* CsF3Hg in Pm-3m, on the lattice of CsCdF3: DFT-PBEsol electron effective mass m* 0.32 m_e